Calculated properties

Q: What does r2SCAN+rVV10 give for the added Co atom (originally bonded to 4 Cl) carrying 1 py (py = pyridine) on CoCl2(10-14) with one added CoCl2 unit (1.49 nm² cell)?
A: The q_Bader(Co) is 1.18 e, the total ligand charge from Bader analysis is 0.14 e, the outward displacement of the Co atom is 0.55 Å, the shortest bond distance from the Co atom to the surface is 2.23 Å and the number of remaining Co–surface bonds is 3.